Calculated properties

- hydroxylated wurtzite ZnO(101̄0) with 3.0 on-top OH, 3.0 μ-OH and 3.0 H₂O per square nanometre, C atom (in C4H13N2Si; bonded to 3 H and N; one of 4 alike) of the adsorbed product of the step O-H* + SiH(NMe2)3 → O-SiH(NMe2)2* + HNMe2, coverage 0.75 per nm²: PBEsol ΔSCF on r2SCAN+rVV10 geometries (remark: not checked against measurements; the product may have lower forms) core-level C 1s binding-energy shift (relative to C bonded to 3 H and N in gaseous SiH(NMe2)3) -0.82 eV
- InAlP₂ (space group P4̄m2), interstitial Ti atom (Tiᵢ): DD-RSH-CAM (remark: a lower state may be missing; this method missed its lab check on levels) zero phonon line (electron capture at charge +2) 1.34 eV, relaxation energy (electron capture at charge +2) 0.61 eV, emission peak if radiative (electron capture at charge +2) 0.73 eV, emission width at 300 K (electron capture at charge +2) 0.42 eV
- bare Ir(111), Cl atom (in Cl3Ti; bonded to Ti, and to Ir of the surface; one of 2 alike) of the adsorbed product of the step TiCl4 → TiCl3* + Cl*, coverage 0.98 per nm²: r2SCAN+rVV10 (remark: the product may have lower forms) bond length Cl-Ti 2.30 Å, bond length Cl-Ir (to the surface) 2.47 Å, height above the adsorbate-free surface's top heavy atom 2.6 Å
- hydroxylated m-HfO₂ ((1̄11)) with surface densities of 2.3 terminal OH, 2.3 bridging OH and 2.3 H₂O per nm², reaction O-H* + AlMe2(OiPr) → O-AlMe(OiPr)* + CH4 (first ligand exchange), 1.31 nm² cell: r2SCAN+rVV10 (remark: not checked against measurements; other bonds change too) adsorption energy before reaction (negative if bound) -2.53 eV
- gas-phase dissociation V(NtBu)F3 → V(NtBu)F2 + F: PBE0-D3(BJ)//ωB97X-D3(BJ) (remark: not checked against measurements; the double hybrid and the other functionals disagree) bond dissociation energy at 0 K 4.93 eV
- 4H-silicon carbide (space group P6₃mc), defect pair of a vacancy on the Si sublattice and antisite C on the Si sublattice (V_Si–C_Si), in its lowest form at each charge: HSE06 hybrid DFT (remark: the spin is unsure; not checked against measurements) relaxation volume (charge 0) -6.7 Å³, slope of the formation energy with tensile biaxial strain in the (001) plane (charge 0) 181 meV/%, slope of the formation energy with tensile strain under uniaxial stress along [100] (charge 0, minimum over orientations) 54 meV/%, slope of the formation energy with tensile strain under uniaxial stress along [100] (charge 0, maximum over orientations) 80 meV/%
- CH₃ loss from Al(acac)(CH₃)₂* giving Al(acac)(CH₃)* + CH₃* on Mo(111), acac: acetylacetonate: optB88-vdW//rev-vdW-DF2 (remark: this method puts whole depositions too far uphill) reaction energy (each species adsorbed separately) -0.32 eV
- HZO (space group Pc), defect pair of an interstitial H atom and La on the Zr site (Hᵢ–La_Zr), polar orthorhombic phase, Hf and Zr in alternate (001) planes, charge +1, spin 1/2, about C1 symmetry, nucleus: La with 8 O at 2.30 to 2.91 Å and 1 H at 2.92 Å, part of the defect, 2.31 Å from the atom with the most spin: HSE06 hybrid DFT (remark: a lower, rearranged state exists; the isotropic part lacks core polarization) principal ¹³⁹La hyperfine value (smallest in size) 78.8 MHz, principal ¹³⁹La hyperfine value (middle in size) 79.5 MHz, principal ¹³⁹La hyperfine value (largest in size) 227 MHz
- a shorted capacitor of polar (Pca21) HfO2 (111) between Ru(0001) electrodes, 6 cation planes thick, hcp Ru strained to fit the film, abrupt single-domain model, polarization counted from cubic fluorite, polarized from bottom to top, with one O vacancy just under cation plane 3 from the bottom (by its place in the cubic fluorite), on a site that is threefold in the bulk, one per 45 Å², neutral cell, planes counted from the interface that the polarization points away from: r2SCAN+rVV10 (remark: not checked against measurements) out-of-plane polar cation-anion offset in cation plane 1 0.11 Å, out-of-plane polar cation-anion offset in cation plane 2 0.14 Å, out-of-plane polar cation-anion offset in cation plane 3 0.20 Å, out-of-plane polar cation-anion offset in cation plane 4 0.20 Å, out-of-plane polar cation-anion offset in cation plane 5 0.20 Å, out-of-plane polar cation-anion offset in cation plane 6 0.26 Å
- single N atom on pristine α-Al₂O₃(0001): transition-state theory on r2SCAN+rVV10 (remark: this method missed its lab check on barriers; the search for paths was incomplete; assumes that the spin changes freely along the path; the prefactor is assumed, and may be tenfold off) rate per path of hopping in the easiest direction (25 °C) 0.0090 s⁻¹, rate per path of hopping in the easiest direction (100 °C) 11 s⁻¹, rate per path of hopping in the easiest direction (250 °C) 38000 s⁻¹, rate per path of hopping in the easiest direction (400 °C) 3.7e+06 s⁻¹
- Al(CH3CH(CH2)CH3)2(Me-amd) adsorbed on Al/Cu-terminated θ-CuAl2(101), Me-amd: N,N'-dimethylacetamidinate: r2SCAN+rVV10//rev-vdW-DF2 (remark: the same calculation in rev-vdW-DF2 missed its lab check) adsorption energy (negative if bound) -1.79 eV, formation energy (against Al(s), CH4(g), NH3(g) and H2(g)) 7.86 eV
- a free-standing (101) film of 6 cation layers cut from tetragonal (P42/nmc) Hf0.5Zr0.5O2, indexed on a 3.6 × 3.6 × 5.2 Å cell, Hf and Zr in alternate planes, with 2 H2O taken up on each face, doped with 2 La for Hf and 1 O vacancy per 45 Å² cell, dopants in the middle layers: PBEsol on r2SCAN+rVV10 geometries (remark: not checked against measurements; the doped film is only metastable) solution energy (taking up hexagonal La2O3 and giving off monoclinic HfO2) -0.116 eV per La
- polar orthorhombic ZrO₂ (space group 29) with cation-site In at 6.25% and compensating O vacancies on 1.56% of the O sublattice, clamped to the polar phase's (001) plane at -2% biaxial strain, in its own lowest orientation, one quasi-random Zr30In2O63 cell: DFT-LDA (remark: not checked against measurements) shortest edge of the pseudocubic cell 4.924 Å, middle edge of the pseudocubic cell 5.108 Å, longest edge of the pseudocubic cell 5.238 Å
- α-cristobalite SiO2(101) with 4.9 single silanols per nm², reaction O-Sb(OEt)2* + H → O-Sb(OEt)* + EtOH (ligand's removal by a hydrogen atom; following O-H* + Sb(OEt)3 → O-Sb(OEt)2* + EtOH; the grafted Sb is bonded to one O of the surface), 1.63 nm² cell: HSE06-D3(BJ)//r2SCAN+rVV10 (remark: not checked against measurements; a lower path may exist) activation barrier (from the adsorbed state) 0.56 eV, transition-state energy (relative to the separated reactants) 0.54 eV, reverse barrier (from the adsorbed products) 2.17 eV, overall barrier (largest rise from any state to a later one, desorption included) 0.84 eV
- tetragonal (P42/nmc) HfO2 with Ba on 6.25% of the cation sites and Ta on 12.5% of the cation sites, stress-free, one quasi-random Hf26Ta4Ba2O64 cell: DFT-LDA (remark: not checked against measurements; the tetragonal cell is distorted, and is tetragonal only on average; the atoms moved further after the cell was relaxed, which leaves some stress) shortest edge of the pseudocubic cell 5.056 Å, middle edge of the pseudocubic cell 5.094 Å, longest edge of the pseudocubic cell 5.143 Å
- bilayer of GaSe-type GaInSe2 (Se-Ga-In-Se from the bottom) on GaSe-type GaInSe2 (Se-In-Ga-Se from the bottom) in AbbA BaaB stacking, sites lettered from the bottom, anions in capitals: rev-vdW-DF2 (remark: not checked against measurements; sensitive to the choice of valence shells) interlayer spacing between the facing atomic planes 3.196 Å